First-principles data

Pt$_{3}$Te$_{2}$SSe$_{3}$, two-dimensional (2D) nanosheet by DFT-HSE06 (remark: doubtful) → ionization potential (IP) 5.60 eV
(110)-oriented ordered Hf$_{0.5}$Ti$_{0.5}$Se$_{2}$ surface (space group #141), 6.2 Å film by DFT (LDA) → ionization potential (IP) 6.13 eV